formula & symmetry & system & method & remark & result \\
\hline
monoclinic In$_5$GaSb$_2$As$_4$ & #6 & - & PBE+D3 & doubtful: it includes the strain energy of another functional's geometry & E$_{form}$ -0.21 eV per atom \\
triclinic InGa$_2$Al$_3$As$_6$ & #1 & Sb-on-As substitution (SbAs) (site 4 of 6), 1/12 substitution & DFT-PBE & - & unit-cell parameter a 4.140 Å; lattice constant b 7.178 Å; lattice constant c 10.94 Å; average nearest-neighbor distance at the 4-coordinate dopant site 2.659 Å; change in cell volume per atom 1.931 % \\
monoclinic ordered CdS$_{0.6}$Se$_{0.4}$ & #8 & neutral Se-site vacancy (VSe) (site 2 of 2), supercell size: 30 atoms, reference: pure elements & DFT-r2SCAN & - & formation energy 3.00 eV \\
monoclinic TiTaGe$_2$Si$_2$(100) slab & #5 & film thickness 8.5 Å & DFT-PBEsol & - & E$_{vac}$ − E$_F$ 4.35 eV \\
tetragonal PrSbTe & #129 & - & DFT-HSE06 & - & magnetic moment 0.65 Bohr magnetons per atom \\
monoclinic NaBiO$_2$(001) slab & #15 & film thickness 7.2 Å & revPBE & - & calculated band gap 1.34 eV \\
tetragonal W$_2$MoGeSi$_5$ & #107 & - & DFT-PBEsol & - & unit-cell parameter a 3.218 Å; lattice constant c 23.65 Å \\
cubic ordered HgTe$_{0.75}$Se$_{0.25}$ & #215 & Sb-on-Se substitution (SbSe), 1/4 substitution & DFT-r2SCAN & - & unit-cell parameter a 6.495 Å; average nearest-neighbor distance at the 4-coordinate dopant site 2.728 Å; change in cell volume per atom 0.558 % \\
δ-tungsten mononitride(11$\bar{2}$0) slab & #187 & film thickness 4.3 Å & PET-MAD-S 1.6 (machine-learned potential) & - & surface energy γ 2.25 J/m² \\
SnGeSTe & Cm & (010) surface, 4.2 Å film & DFT-PBE & - & ionization potential (IP) 4.86 eV \\
rhombohedral CuZnSTe & #160 & - & DFT-r2SCAN & - & unit-cell parameter a 3.860 Å; lattice constant c 20.54 Å; mass density 5.425 g cm⁻³; average nearest-neighbor distance 2.342 Å; closest atom–atom distance 2.249 Å \\
cubic disilicon carbide (Si$_2$C) & #227 & (001) surface plane, film thickness 10.1 Å & DFT-PBE & - & electronic density of states near the Fermi level (within about 0.2 eV) 0.355 states/eV per atom \\
ZrSiC2 & P63mc & Al substituting for Si, 1 in 8 & DFT-PBEsol & - & unit-cell parameter a 3.306 Å; lattice constant c 11.20 Å; average nearest-neighbor distance at the 4-coordinate dopant site 2.060 Å; change in cell volume per atom 0.899 % \\
triclinic nickel diarsenide (NiAs$_2$) & #2 & neutral Ni-site vacancy (VNi), supercell of 30 atoms, under nickel-rich conditions & PET-OMat-S (machine-learned potential) & - & formation energy 1.25 eV \\
tetragonal GeSc$_2$Te$_4$(100) slab & #119 & film thickness 8.9 Å & DFT-PBEsol & - & ionization potential (IP) 4.81 eV \\
trigonal ordered Ge$_{0.5}$Si$_2$Sn$_{0.5}$C$_2$ & #156 & neutral C-site vacancy (VC) (site 1 of 4), calculated in a cell of 30 atoms & DFT (LDA) & - & electronic density of states near the Fermi level (within about 0.4 eV) 0.152 states/eV per atom \\
Si2GeN4 & P1 & neutral Ge interstitial, 28-atom cell & DFT-r2SCAN & - & calculated max. energy gap near E$_F$ 2.155 eV; calculated energy gap between occupied and unoccupied states 1.340 eV \\
SnSi5 & P31m & neutral Si vacancy (site 5 of 5), 36-atom cell, Si-rich & PW91 & doubtful: it includes the strain energy of another functional's geometry & formation energy 3.19 eV \\
trigonal ordered Hf$_{0.5}$Ti$_{0.5}$S$_{1.5}$Se$_{0.5}$ & #156 & neutral Se-site vacancy (VSe), calculated in a cell of 24 atoms & PBE+D3(BJ) & doubtful: the moment doesn't fit the electron count, so bands are partly filled on this k-mesh & total magnetic moment per cell 1.126 Bohr magnetons; maximum local spin moment 0.144 Bohr magnetons \\
WSeTe & - & neutral W antisite on the Te site (WTe) in a sheet, calculated in a cell of 36 atoms & DFT-r2SCAN & doubtful & E$_{vac}$ − E$_F$ 4.41 eV \\
TiSiC2 & P3m1 & (11-20) surface, 9.7 Å film & DFT-PBE & - & CBM depth below vacuum 3.12 eV \\
rhombohedral yttrium orthoaluminate (YAlO$_3$) & #167 & (11$\bar{2}$0) surface plane, film thickness 10.6 Å & PET-OMat-S (machine-learned potential) & - & surface energy γ 1.21 J/m² \\
orthorhombic Ge$_5$Si(010) slab & #44 & 6.0-Å-thick slab passivated with hydrogen & DFT-PBE & - & ionization potential (IP) 4.75 eV \\
GaAl2P2As & Imm2 & (100) surface, 11.7 Å film & SevenNet-l3i5 (machine-learned potential) & - & surface energy γ 0.77 J/m² \\